When Ba2SeTe(11-20) surface in R-3m (film thickness 19.0 Å) is calculated with vdW-DF3-opt2, the valence band maximum below the vacuum level is 4.17 eV.

When the (110) surface of NiTaO4 in I41md (11.6 Å film) is calculated with DFT (r2SCAN), the valence band maximum below the vacuum level is 7.72 eV.

When a sheet of PtSnMoS6 in P312 (1 layer) is calculated with r2SCAN+rVV10 (remark: doubtful: the cells may differ in a second way, such as a distortion that only some of them made, so their differences needn't come from the stated change), the valence band maximum below the vacuum level is 6.06 eV.

When a 2D sheet of MoS2Se2W in C2/m (1L nanosheet) is calculated with vdW-DF3-opt2 (remark: doubtful), the valence band maximum below the vacuum level is 5.42 eV.

When BrClHNa(010) surface in Cm (film thickness 6.6 Å) is calculated with PBEsol+D3(BJ), the valence band maximum below the vacuum level is 6.33 eV.

We ran DFT (LDA) on O3Sr(010) surface in Aea2 (film thickness 12.9 Å) and found that its valence band maximum below the vacuum level is 4.54 eV.

We ran WC on a sheet of In4S5Br (far pair) (remark: doubtful) and found that its valence band maximum below the vacuum level is 4.57 eV.

When BiIrO4(001) surface in P21/c (film thickness 3.7 Å) is calculated with r2SCAN+D3(BJ), the valence band maximum below the vacuum level is 5.49 eV.